crystal	case	theory	minimum N-Cu distance [Å]	nitrogen solute charge by Bader partitioning [e]	expansion normal to the boundary relative to the clean boundary [Å]
N at the Σ13 (510)[001] symmetric tilt grain boundary in fcc Cu	interstitial, 3.07 solute atoms per nm²	DFT-r2SCAN	1.87	-1.26	0.13